α-quartz silica, complex of C incorporated on the O sublattice and P incorporated on the Si sublattice, charge +1, spin 1, about C1 symmetry, nucleus: O with 1 P at 1.53 Å and 1 Si at 1.68 Å, 2.66 Å from the atom with the most spin by DD-PBE0 on HSE06 geometries => ¹⁷O hyperfine coupling (Axx + Ayy + Azz)/3 -9.88 MHz, b(¹⁷O) in A∥ = a + 2b -3.82 MHz, ¹⁷O quadrupolar coupling constant CQ -7.36 MHz, Voronoi atomic spin population ρ 0.048 electrons
monoclinic hafnium oxide, N interstitial, charge 0, spin 1/2, about C1 symmetry, nucleus: O with 3 Hf at 2.04 to 2.11 Å, 3.18 Å from the atom with the most spin by DD-PBE0 on HSE06 geometries => ¹⁷O hyperfine coupling (Axx + Ayy + Azz)/3 -2.15 MHz, b(¹⁷O) in A∥ = a + 2b -0.97 MHz, Voronoi atomic spin population ρ 0.004 electrons
θ-Al2O3 (C2/m), vacancy of Al, charge 0, spin 3/2, on the Al site with 4 O at a mean 1.77 Å, about C2 symmetry, nucleus: O with 3 Al at 1.80 to 1.93 Å, 3.06 Å from the atom with the most spin, mean of 2 alike by PBEsol on HSE06 geometries (remark: the ground state is unsure) => ¹⁷O hyperfine coupling (Axx + Ayy + Azz)/3 -9.54 MHz, b(¹⁷O) in A∥ = a + 2b -22.6 MHz, ¹⁷O quadrupolar coupling constant CQ -5.16 MHz, Voronoi atomic spin population ρ 0.427 electrons